| Formula | Space group | Case | Functional | Remark | Result |
|---|---|---|---|---|---|
| monoclinic gallia | - | $\mathrm{S_{O}}$–$\mathrm{V_{O}}$ center, on the O site with 3 Ga neighbours at a mean 1.91 Å and the O site with 3 Ga neighbours at a mean 1.91 Å, net spin 0 μB at charge +2 and 1 μB at charge +1, in a metastable form at charge +2 | HISS | one charge is never the lowest (negative U); one vibration describes it poorly; from an extrapolated curve; such values missed their lab check | Huang–Rhys S of the final charge state +1 after a vertical transition at the geometry of charge state +2 67 |
| wurtzite gallium(III) nitride | - | $\mathrm{Sn_{Ga}}$–$\mathrm{H_{i}}$ center, net spin 0 μB at charge +2 and 1 μB at charge +1, in a metastable form at charge +2 | DD-r2SCAN | one charge is never the lowest (negative U); the pair isn't bound at some charges; one vibration describes it poorly; such values missed their lab check | Huang–Rhys S of the final charge state +2 after a vertical transition at the geometry of charge state +1 33; ħω_eff, charge state q = +2, along the +2/+1 configuration coordinate 42 meV; ħω_eff, charge state q = +1, along the +2/+1 configuration coordinate 49 meV; luminescence band width at 0 K for capture of a hole by the defect with charge +1 0.38 eV |
| alpha-quartz silicon dioxide | P3$_2$21 | $\mathrm{S_{O}}$–$\mathrm{Zr_{Si}}$ center, net spin 0 μB at charge +2 and 1 μB at charge +1, in a metastable form at charge +1 | HISS | it has rearranged away from the named sites; a lower electronic state was found; one vibration describes it poorly; such values missed their lab check | Huang–Rhys S of the final charge state +2 after a vertical transition at the geometry of charge state +1 86; ħω_eff, charge state q = +2, along the +2/+1 configuration coordinate 34 meV; Huang–Rhys S of the final charge state +1 after a vertical transition at the geometry of charge state +2 200; ħω_eff, charge state q = +1, along the +2/+1 configuration coordinate 18 meV |
| α-aluminium oxide | - | point defect $\mathrm{Ta_{Al}}$, net spin 3 μB at charge -1 and 2 μB at charge -2 | HISS | one vibration describes it poorly; from an extrapolated curve; such values missed their lab check | Huang–Rhys S of the final charge state -2 after a vertical transition at the geometry of charge state -1 49 |
| CaF2 | Fm-3m | O on F's site, net spin 0 μB at charge +1 and 1 μB at charge 0 | r²SCAN | one vibration describes it poorly; from an extrapolated curve; such values missed their lab check | Huang–Rhys S of the final charge state +1 after a vertical transition at the geometry of charge state 0 48 |